Computed values

GGA-PBEsol gives WMoS2Se2 (Cm) (remark: doubtful) an effective mass of electrons of 0.59 mₑ.
PBE+D3(BJ) gives Al4As3P (P-43m) an effective mass of electrons of 0.37 mₑ.
GLLB-SC gives Ba5S12Sr3Zn4 (Pm) an effective mass of electrons of 0.46 mₑ.
PBEsol+D3 predicts that Ca2SiCO6 (R32) has an effective mass of electrons of 0.75 mₑ.
BLYP+D3 predicts that a sheet of ZnPS3 (C2/m) (1 layer) has an effective mass of electrons of 0.28 mₑ.
r²SCAN predicts that Na2O3Te (P-3) has an effective mass of electrons of 1.09 mₑ.
RPBE+D3 predicts that ordered Sn0.5Si0.5O2 (C2) has an effective mass of electrons of 0.65 mₑ.
r²SCAN predicts that ordered Cd0.25Zn0.75O (Pm) has an effective mass of electrons of 0.14 mₑ.
GGA-PBEsol gives GeN8Si2Sn2Zr (Pm) an effective mass of electrons of 0.29 mₑ.
GGA-PBEsol predicts that Ge2N4Sn (Pm) has an effective mass of electrons of 0.19 mₑ.
PBE+D3(BJ) predicts that Na5Li3F8 (I4/mmm) has an effective mass of electrons of 0.64 mₑ.
AM05 gives Ge2MgO6Zn (R3) an effective mass of electrons of 0.27 mₑ.
GGA-PBE predicts that Sr2CaMoO6 (Fm-3m) (remark: doubtful) has an effective mass of electrons of 0.88 mₑ.
rev-vdW-DF2 predicts that Sb3GaS4Te2 (Cm) has an effective mass of electrons of 0.27 mₑ.
rev-vdW-DF2 gives Ge4S2SeTe (Pm) (remark: doubtful) an effective mass of electrons of 0.25 mₑ.
GGA-PBE predicts that Cs2Pb2Cl5F (Amm2) has an effective mass of electrons of 0.32 mₑ.